r2SCAN run on monoclinic hafnium oxide, (S_O + Sc_Hf) complex, charge -1, on the O site with 3 Hf at 2.04 to 2.14 Å, atom: Sc with 6 O at 2.04 to 2.58 Å and 1 S at 2.35 Å, part of the defect finished: Sc Bader charge q (ground state) = 2.03 e